ReWTe₂ in Cm, no. 8 | r2SCAN+rVV10 | maximum-to-median ratio of the three principal plasma frequencies 10.0